Simulation summary

Compound; Case; Theory; Remark; Result
the reaction CH3OH* → CH3O* + H* on Al/Ni-terminated NiAl(110); -; RPBE//rev-vdW-DF2; not checked against measurements; energy change of the surface reaction, each species adsorbed on its own -0.27 eV
OH-terminated amorphous Ta2O5 (4.7 OH nm⁻²); reaction O-H* + Hf(NEtMe)4 → O-Hf(NEtMe)3* + HNEtMe (Hf(NEtMe)4 = tetrakis(ethylmethylamido)hafnium), 1.27 nm² periodic slab model; HSE06-D3(BJ)//r2SCAN+rVV10; "not checked against measurements; one patch of a glass that a learned potential made; the slab has a lower form"; "energy of the adsorbed products relative to the separated reactants -3.11 eV; reaction energy to the fully separated products, referenced to the separated reactants -2.08 eV; desorption energy of the gaseous by-product 1.03 eV"
Mo(110) with 3.6×10¹⁴ cm⁻² F adsorbed on the terrace; etch step *MoOF3 + *F → MoOF4(g) (the Mo is an adatom, and takes F from the terrace), in-plane supercell area: 1.12 nm2; r2SCAN+rVV10; "not checked against measurements; other bonds change too"; "reaction energy including product desorption 4.79 eV; reaction energy with the products still adsorbed 0.24 eV; product desorption energy 4.56 eV; desorption energy of the gaseous product from its lowest adsorbed form found 4.24 eV"
decomposition of the HF adsorbate to F and H adatoms on silicon-terminated tetragonal MoSi2(112); -; rev-vdW-DF2; not checked against measurements; energy change of the surface reaction, each species adsorbed on its own -1.98 eV
the reaction Ir(C2H5)(CO)3* → Ir(CO)3* + C2H5* on Ir(111); -; rev-vdW-DF2; "this method puts whole depositions too far uphill; a ligand is bound by another atom than usual"; energy change of the surface reaction, each species adsorbed on its own 0.00 eV
splitting of chemisorbed CCC into adsorbed C2 and adsorbed C on C54-TiSi2(111) terminated by Si; -; optB88-vdW//rev-vdW-DF2; "not checked against measurements; the surface itself rearranges"; energy change of the surface reaction, each species adsorbed on its own 0.16 eV
CHCHCCH* fragmentation step giving CHCHC* + CH* on an Rh(211) slab; -; rev-vdW-DF2; not checked against measurements; energy change of the surface reaction, each species adsorbed on its own -0.59 eV
Si(111) with one H bonded to every outermost Si atom; "etch step (*Si)2SiBr2 + Br2(g) → (*Si)SiBr3 + *SiBr (Br2 breaking the Si-Si back bond; once the site has reacted with 1 HBr), in-plane supercell area: 1.15 nm2"; RPBE//r2SCAN+rVV10; "not checked against measurements; a ligand bridges two atoms, which the equation doesn't show; other bonds change too"; reaction energy with the separated reactants as the zero of energy 0.78 eV
splitting of chemisorbed SiHBr into adsorbed SiBr and a hydrogen adatom on Si-terminated NbSi2(10-12); -; r2SCAN+rVV10//rev-vdW-DF2; not checked against measurements; energy change of the surface reaction, each species adsorbed on its own -0.53 eV
bond-breaking step that turns adsorbed CH3CH(CH2)NC(CH2)N into adsorbed CH3C(CH2)NC(CH2)N plus hydrogen adatom on Ni/Si-terminated NiSi(111); -; r2SCAN+rVV10//rev-vdW-DF2; not checked against measurements; energy change of the surface reaction, each species adsorbed on its own -0.14 eV
amorphous Si3N4 with 4.3 NH2 and 4.3 NH per 100 Å² of surface; reaction NH2* + HexSH → C6H13S* + NH3 (HexSH = hexanethiol), 1.16 nm² periodic slab model; r2SCAN+rVV10; "not checked against measurements; its edge-sharing tetrahedra may be unusually reactive; one patch of a glass that a learned potential made; the gaseous product is hardly bound there; the slab has a lower form"; energy of the adsorbed products relative to the separated reactants -0.13 eV
clean (0001) facet of Ru; "reaction HfCpCl3 → Hf(C5H5)Cl2* + Cl* (HfCpCl3 = trichloro(cyclopentadienyl)hafnium) at a full inhibitor layer of butanethiol (bound by BuSH → C4H9S* + ½ H2; 5.7 per nm²), less one molecule per cell,, 1.57 nm² periodic slab model"; r2SCAN+rVV10; "not checked against measurements; the inhibitors move aside, over an unknown barrier"; energy of the adsorbed products relative to the separated reactants -0.16 eV
OH-terminated amorphous Al2O3 (7.2 OH nm⁻²); reaction O-H* + IMe → O* and (IMe·H)* (IMe = 1,3-dimethylimidazol-2-ylidene), 1.11 nm² periodic slab model; ωB97M-V//r2SCAN+rVV10; "not checked against measurements; one patch of a glass that a learned potential made; the slab has a lower form"; energy of the adsorbed products relative to the separated reactants -1.77 eV
SiF3CH3(a) → SiF2CH3(a) + F(a) on the (110) face of CsCl-prototype RuSi terminated by both Ru and Si; -; rev-vdW-DF2; not checked against measurements; energy change of the surface reaction, each species adsorbed on its own -0.01 eV
bond-breaking step that turns adsorbed AlFI3 into adsorbed AlI3 plus fluorine adatom on Al/Rh-terminated RhAl(110); -; r2SCAN+rVV10//rev-vdW-DF2; "this method puts whole depositions too far uphill; an adsorbate has partly split"; energy change of the surface reaction, each species adsorbed on its own 1.30 eV
the reaction TiCpCl2* → TiCl2* + (Cp)* on N/Ti-terminated TiN(100); -; r2SCAN+rVV10//rev-vdW-DF2; this method puts whole depositions too far uphill; energy change of the surface reaction, each species adsorbed on its own 1.00 eV
OH-terminated amorphous TiO2 (4.1 OH nm⁻²); reaction MoO2Br2 → MoO2Br* + Br*, 1.46 nm² periodic slab model; optB88-vdW//r2SCAN+rVV10; "not checked against measurements; one patch of a glass that a learned potential made"; energy of the adsorbed products relative to the separated reactants -1.03 eV
the reaction dmap* + O* → CH3N(CH2)CH2CH(CH3)O* + OH* on Ni(111); dmap: 1-dimethylamino-2-propoxide; optB88-vdW//rev-vdW-DF2; not checked against measurements; energy change of the surface reaction, each species adsorbed on its own 0.32 eV
bare Co(0001); "reaction BuSH → SBu* + H* (by S-H scission; BuSH = butanethiol), 0.84 nm² cell"; optB88-vdW//r2SCAN+rVV10; not checked against measurements; energy of the adsorbed products relative to the separated reactants -2.39 eV
MoF2* → MoF* + F* on the Mo/N-terminated β-Mo2N(001) surface; -; optB88-vdW//rev-vdW-DF2; this method puts whole depositions too far uphill; energy change of the surface reaction, each species adsorbed on its own 0.31 eV
decomposition of surface-bound RuH2(PF3)2 to surface-bound RuH2(PF3) and PF3 on aluminum-terminated RuAl(100); -; r2SCAN+rVV10//rev-vdW-DF2; "this method puts whole depositions too far uphill; an adsorbate has partly split"; energy change of the surface reaction, each species adsorbed on its own 0.80 eV
ligand dissociation step Al(N(CH3)2)I2_ads → AlI2_ads + N(CH3)2_ads on the Al-terminated Al3Ti(110) slab; -; rev-vdW-DF2; this method puts whole depositions too far uphill; energy change of the surface reaction, each species adsorbed on its own 0.19 eV
reaction between surface-bound Ta(NH)I2 and one hydrogen adatom to give Ta(NH)I and HI, both adsorbed, on the N-terminated (10-11) face of epsilon-phase TaN; -; r2SCAN+rVV10//rev-vdW-DF2; this method puts whole depositions too far uphill; energy change of the surface reaction, each species adsorbed on its own 2.60 eV
otherwise clean Si(001)-2×1, with its top layer of Ge; "reaction SiH2Cl* → SiHCl* + H* (decomposition of an adsorbed fragment; the group's H moves to a surface Ge atom that is three or more bonds from its site, and its Si atom bonds to a surface Ge atom that is three or more bonds from its site) at the two atoms of one dimer (Ge-SiH2Cl and Ge-Cl), 2.36 nm² cell"; rev-vdW-DF2//r2SCAN+rVV10; not checked against measurements; reaction energy to the product at the most stable site found -0.10 eV
Al–I bond cleavage in Al(CH3CH(CH2)CH3)I2* yielding Al(CH3CH(CH2)CH3)I* and I* on the Al/Sc termination of Al3Sc(111); -; r2SCAN+rVV10//rev-vdW-DF2; this method puts whole depositions too far uphill; energy change of the surface reaction, each species adsorbed on its own -0.19 eV
Nb(110) with 3.3×10¹⁴ cm⁻² Cl adsorbed on the terrace; etch step *NbCl3 + *Cl → NbCl4(g) (the Nb is an adatom, and takes Cl from the terrace), in-plane supercell area: 1.23 nm2; r2SCAN+rVV10; not checked against measurements; reaction energy with the products still adsorbed 0.19 eV
SiH4* → SiH3* + H* step on the Si-terminated PtSi(011) slab (axes b < a < c); -; optB88-vdW//rev-vdW-DF2; not checked against measurements; energy change of the surface reaction, each species adsorbed on its own -1.26 eV
the reaction SiClCH3* → CH3* + SiCl* on Si-terminated TiSi(210) (axes b < c < a); -; RPBE//rev-vdW-DF2; not checked against measurements; energy change of the surface reaction, each species adsorbed on its own 0.96 eV
clean (111) facet of Cu; "reaction [C2HN3]H* + RuO4 → [C2HN3]ORuO2(OH)* at a full inhibitor layer of 1,2,4-triazole (bound by triazole → C2H2N3* + ½ H2; 5.4 per nm²), 1.48 nm² periodic slab model"; optB88-vdW//r2SCAN+rVV10; not checked against measurements; energy of the adsorbed products relative to the separated reactants -1.79 eV
amorphous SiO2 with a methylated surface, used as a model of SiOCH, having 2.8 Si-CH3 and 1.4 OH per square nanometer; reaction O-H* + SiMe3(NHSiMe3) → O-SiMe3* + SiMe3(NH2) (SiMe3(NHSiMe3) = hexamethyldisilazane), 1.45 nm² periodic slab model; optB88-vdW//r2SCAN+rVV10; "not checked against measurements; one patch of a glass that a learned potential made; the slab may have a lower form"; "energy of the adsorbed products relative to the separated reactants -1.51 eV; reaction energy to the fully separated products, referenced to the separated reactants -0.92 eV; desorption energy of the gaseous by-product 0.60 eV"
OH-terminated amorphous HfO2 (6.7 OH nm⁻²); "reaction O-[C4H12NSi]* + HfI4 → O-HfI3* + [C4H12NSi]I at a full inhibitor layer of bis(dimethylamino)dimethylsilane (bound by SiMe2(NMe2)2 + H* → SiC4H12N* + C2H7N; 1.7 per nm²), 1.19 nm² periodic slab model"; ωB97M-V//r2SCAN+rVV10; "not checked against measurements; one patch of a glass that a learned potential made"; "energy of the adsorbed products relative to the separated reactants -0.68 eV; reaction energy to the fully separated products, referenced to the separated reactants -0.13 eV"
SiCl2CH2CHCH2* → SiClCH2CHCH2* + Cl* step on the Si-terminated IrSi(011) slab (axes b < a < c); -; RPBE//rev-vdW-DF2; not checked against measurements; energy change of the surface reaction, each species adsorbed on its own -0.42 eV